Calculated properties

We ran r²SCAN on CmCl3 (space group P63/m) (+1.2% shear strain between [11-20] and [1-100]) and found that its magnetization M is 1.75 μ_B/atom.